[r²SCAN] (11-20)-oriented BaTa2O6 surface in P-31m, 8.0 Å film: electron affinity = 3.22 eV
[GGA-PBEsol] (1 0 0)-oriented MgTe surface in P42/mnm, 3.9 Å film: electron affinity = 3.04 eV
[GGA-PBEsol] (11-20)-oriented AgCl surface in R3m, 10.4 Å film: electron affinity = 4.87 eV [experiment: AgCl (Fm-3m): electron affinity 3 eV]
[HSE06+D3(BJ)] In2SSeTe in Cm, nanosheet, 1 layer (remark: doubtful): electron affinity = 4.91 eV
[r2SCAN+D3(BJ)] (11-20)-oriented Li2HCl surface in R-3m, 15.0 Å film: electron affinity = 1.42 eV
[GGA-PBEsol] (0 1 0)-oriented CaNb2O6 surface in C2/m, 3.8 Å film: electron affinity = 3.87 eV
[vdW-DF-cx] (10-10)-oriented Ga5AlN3As3 surface in P31m, 5.3 Å film: electron affinity = 4.30 eV
[GGA-PBEsol] (1 1 0)-oriented MgCu2SiS2Se2 surface in Fmm2, 8.3 Å film: electron affinity = 4.54 eV
[HISS] ordered GaSe0.5S0.5, v_Ga (q = 0) center (next to 1 Ga, 2 S and 1 Se) in a sheet, 32-atom cell (remark: doubtful): electron affinity = 6.15 eV
[GGA-PBEsol] (1 0 0)-oriented Pb2SnSSe2 surface in Imm2, 6.3 Å film: electron affinity = 4.28 eV
[r2SCAN+D3(BJ)-ATM] (1 0 0)-oriented ordered In0.2Al0.8P surface in I-4, 8.8 Å film: electron affinity = 5.03 eV
[r²SCAN] (0 1 0)-oriented La2WN4 surface in Fddd, 10.6 Å film: electron affinity = 2.68 eV
[HISS] ZrS2Br2, v_S (q = 0) center (site 2 of 2) in a sheet, 30-atom cell (remark: doubtful): electron affinity = 4.22 eV
[mBEEF] (0 1 0)-oriented SrTeF6 surface in C2/m, 9.5 Å film: electron affinity = 3.32 eV
[HSE] RbKAg2Te2 in P-3m1, (11-20) surface, 9.5 Å film: electron affinity = 2.56 eV
[PBEsol+D3(BJ)] (0 1 0)-oriented ordered Ga0.6Al0.4P0.4Sb0.6 surface in Cm, 4.1 Å film: electron affinity = 3.58 eV
[HSEsol] (1 1 0)-oriented zircon-type CeSiO4 surface, 9.9 Å film: electron affinity = 5.14 eV
[r²SCAN] In3AlAs2Sb2 in P3m1, (11-20) surface, 10.9 Å film: electron affinity = 3.88 eV
[r2SCAN+rVV10] Sc3InGaN5 in Imm2, (010) surface, 6.8 Å film: electron affinity = 2.90 eV
[HSE] CsInBr3 in Fm-3m, (110) surface, 12.1 Å film: electron affinity = 4.25 eV
[r²SCAN] (1 0 0)-oriented ordered SrS0.2Se0.8 surface in I4/mmm, 6.5 Å film: electron affinity = 2.32 eV
[r2SCAN+D3(BJ)-ATM] SrLaAgSTe2 in Cmcm, (010) surface, 21.6 Å film: electron affinity = 2.48 eV
[r2SCAN+SOC] MgSnGe2O6 in R3, nanosheet, 3 layers (remark: doubtful): electron affinity = 2.91 eV
[PBEsol+D3] Hg3SeTe2 in I-4m2, (100) surface, 4.5 Å film: electron affinity = 3.83 eV